Compound & Symmetry & Case & Functional & Remark & Result \\
\hline
Zr7C2N5 & P-1 & S substituting for N (site 1 of 3), 1 in 10 & DFT-HSE06 & - & energy of substitution 1.8 eV \\
LaScO3 & P-6m2 & (11-20) slab, 14.8 Å slab & DFT (LDA) & - & valence band maximum below the vacuum level 5.2 eV \\
HfTi2V2N5 & I4/mmm & (110) slab, 8.5 Å slab & WC & doubtful: it includes the strain energy of another functional's geometry & γ_surf 1.5 J/m² \\
AgBi2O3F & P21/m & (010) surface, 7.1 Å film & DFT-PBEsol & - & γ_surf 0.4 J/m² \\
In4GaPAs4 & Cm & (010) slab, 6.3 Å slab & HLE16 & - & computed band gap 1.4 eV \\
MnNiSTe & R3m & neutral Mn-on-Te antisite, 28-atom cell & optPBE-vdW & - & electronic density of states near the Fermi level (within about 0.4 eV) 0.562 states/eV per atom; spin polarization around the Fermi energy 41.75 %; total magnetic moment per cell 29.75 Bohr magnetons; maximum local spin moment 4.072 Bohr magnetons \\
Zn3In2Ge3N8 & Cmm2 & neutral Zn-on-Ge antisite defect (site 1 of 2), 32-site supercell, all Δμ = 0 relative to the elemental phases & PET-OMAD-S (machine-learned potential) & - & defect formation energy 0.2 eV \\
Hf3S2Te4 & P3m1 & As substituting for Te (site 1 of 4), 1 in 16 & r2SCAN+D3(BJ) & - & electronic density of states near the Fermi level (within about 0.4 eV) 0.147 states/eV per atom \\
Cd4Zn2S5Te & P3m1 & Ga-for-Zn substitution (next to 4 S), on 1 of 6 sublattice sites & DFT-HSE06 & - & computed largest Eg near the Fermi energy 0.466 eV; computed energy of the lowest unoccupied state relative to the highest occupied state 0.000 eV \\
Li2AlGaSe4 & P-42m & - & DFT-PBEsol & - & excess enthalpy over a mechanical mixture of P-4m2 LiGaSe2 and P-4m2 LiAlSe2 0.953 meV/atom \\
ordered Sn0.8Ge0.2Te & I4 & Pb-for-Ge substitution, on 1 of 4 sublattice sites & DFT-HSE06 & - & computed largest Eg near the Fermi energy 0.910 eV; computed energy of the lowest unoccupied state relative to the highest occupied state 0.910 eV \\
CaCu2Si & R-3m & (11-20) slab, 4.1 Å slab & DFT-PBEsol & - & γ_surf 1.2 J/m² \\